compound & system & functional & remark & quadrupole coupling eQVzz/h of ¹¹⁵In [MHz] & net spin on the atom (in its Voronoi cell) [electrons] \\
\hline
bixbyite In$_{2}$O$_{3}$ & F–C complex ($\mathrm{F_{O}}$–$\mathrm{C_{O}}$), charge 0, spin 1/2, about C1 symmetry, nucleus: In with 5 O at 2.18 to 2.21 Å and 1 C at 2.33 Å, 2.33 Å from the atom with the most spin & PBEsol on HSE06 geometries & this charge is never the stable one & 150 & 0.049 \\